Computed values

crystal; symmetry; method; remark; formation energy [eV/atom]
C5Si4Ta; Cm; r2SCAN meta-GGA; doubtful: it includes the strain energy of another functional's geometry; 0.62